DFT results

rev-vdW-DF2 run on elementary step cyclo[CCCHCH(O)CHCH]* → cyclo[CCCHCCH(O)CH]* + H* on the Ir(100) surface (remark: not checked against measurements) finished: reaction energy relative to isolated adsorbed species, without coadsorbate interactions = 0.94 eV
optB88-vdW//rev-vdW-DF2 run on the reaction Rh(EtCp)(chd)* → Rh(cyclo[CH2CHCHCHCHCH])(EtCp)* + H* on Rh(100), chd: 1,3-cyclohexadiene (remark: this method puts whole depositions too far uphill; an adsorbate's ring lies on the surface, and has nearly left its metal) finished: reaction energy relative to isolated adsorbed species, without coadsorbate interactions = -3.29 eV
RPBE//rev-vdW-DF2 run on surface step SiCl3OH* → SiCl3* + OH* on Si-terminated tetragonal WSi2(112) with a preadsorbed O coverage of 12.9 nm⁻², cell cross-section 1.24 nm^2 (remark: not checked against measurements; the surface itself rearranges; it may split as it lands; the layer rearranges into a higher form than its reference, and a lower one may exist; may include a further rebuilding of the surface) finished: reaction energy relative to isolated adsorbed species, without coadsorbate interactions = 0.07 eV
r²SCAN+rVV10 run on slab of Ge(110) whose top-layer atoms are each capped with one H, etch step (*Ge)(*GeH)GeBr2 → the surface without it + GeBr2(g) (GeBr2 leaving; once the site has reacted with 1 HBr), supercell cross-section 1.36 nm² (remark: not checked against measurements) finished: reaction energy to the pre-desorption adsorbed state = 0.05 eV
r²SCAN+rVV10//rev-vdW-DF2 run on reaction Al(Me-amd)I* → Al(Me-amd)* + I* on Al-terminated Ni2Al3(10-11), Me-amd: N,N'-dimethylacetamidinate (remark: this method puts whole depositions too far uphill) finished: reaction energy relative to isolated adsorbed species, without coadsorbate interactions = 0.04 eV
optB88-vdW//rev-vdW-DF2 run on dissociation of adsorbed CH3CH2OH into adsorbed CH2CH2OH and H on the Ru(0001) surface precovered with 1.9 MeCp ligands per nm², cell cross-section 1.59 nm^2 (remark: not checked against measurements) finished: reaction energy relative to isolated adsorbed species, without coadsorbate interactions = -0.03 eV
ωB97M-V//r²SCAN+rVV10 run on (010) surface of fluorinated β-Ga2O3, 11.6 F atoms/nm², ligand transfer F* + AlCl(CH3)2 → Cl* + AlF(CH3)2, which hands Cl to a top Ga atom (originally bonded to 3 F and 2 O; already with 1 Cl in place of as many F), 1.37 nm^2 surface supercell (remark: not checked against measurements; other bonds change too; the ligand ends on another atom; the surface is metastable, as it has a lower form) finished: ΔE from the most strongly bound state found to the isolated products = 2.33 eV
rev-vdW-DF2 run on surface reaction SiH3SiH(a) → SiH3(a) + SiH(a) on ZrSi2(021) terminated by Si (cell with c < a < b) (remark: not checked against measurements; a bond is so stretched that an adsorbate may be little more than its pieces) finished: reaction energy relative to isolated adsorbed species, without coadsorbate interactions = -0.68 eV
optB88-vdW//rev-vdW-DF2 run on the reaction Ta(CH3O)4(NH)* → Ta(CH3O)4N* + H* on N-terminated ε-TaN(10-11) (remark: this method puts whole depositions too far uphill) finished: reaction energy relative to isolated adsorbed species, without coadsorbate interactions = -0.88 eV
RPBE//rev-vdW-DF2 run on elementary step Si(CH3)3(OC(CH3)(CHC(CH3)(O)))* → Si(CH3)3* + acac* over Cu(111), acac: acetylacetonate (remark: not checked against measurements) finished: reaction energy relative to isolated adsorbed species, without coadsorbate interactions = 0.91 eV
r²SCAN on r²SCAN+rVV10 geometries run on a-SrTiO3, reaction Ti-O + HF → Ti-F + H-O of one molecule with one Ti-O bond, min. found across such bonds (remark: the same calculation in r2SCAN+rVV10 missed its lab check on reaction energies; a learned potential made the glass; the search is unsure in glasses with a metal; the attacked bond doesn't fully break) finished: net reaction energy E_rxn (reference: molecule in vacuum and empty glass matrix, negative values favorable) = -2.07 eV
optB88-vdW//rev-vdW-DF2 run on the reaction Mo(PF3)5* → Mo(PF3)4* + PF3* on Si-terminated Mo5Si3(110) (remark: this method puts whole depositions too far uphill) finished: reaction energy relative to isolated adsorbed species, without coadsorbate interactions = -1.19 eV
rev-vdW-DF2 run on the reaction Pt(Cp)* → Pt(cyclo[CCHCHCHCH])* + H* on Pt(111) (remark: this method puts whole depositions too far uphill; an adsorbate's ring lies on the surface, and has nearly left its metal) finished: reaction energy relative to isolated adsorbed species, without coadsorbate interactions = 0.18 eV
rev-vdW-DF2 on r²SCAN+rVV10 geometries run on amorphous HfSiO4, reaction Si-O + HCl → Si-Cl + H-O of one molecule with one Si-O bond, at one 1.62 Å bond picked as typical, with the attacked Si bonded to 4 O, and the leaving O to 2 Si at an angle of 138° to the bond (remark: the same calculation in r2SCAN+rVV10 missed its lab check on reaction energies; a learned potential made the glass; other bonds change too; the search is unsure in glasses with a metal; the attacked bond doesn't fully break) finished: net reaction energy E_rxn (reference: molecule in vacuum and empty glass matrix, negative values favorable) = 1.48 eV
RPBE//rev-vdW-DF2 run on reaction Hf(CH3O)(MeCp)2(CH3)(NH)* + H* → Hf(CH3O)(MeCp)2(NH)* + CH4* on Hf/N-terminated HfN(100) (remark: this method puts whole depositions too far uphill) finished: reaction energy relative to isolated adsorbed species, without coadsorbate interactions = -0.21 eV
optB88-vdW//rev-vdW-DF2 run on the reaction Mo(PF3)6* → Mo(PF3)5* + PF3* on Mo/N-terminated β-Mo2N(001) (remark: this method puts whole depositions too far uphill) finished: reaction energy relative to isolated adsorbed species, without coadsorbate interactions = -2.41 eV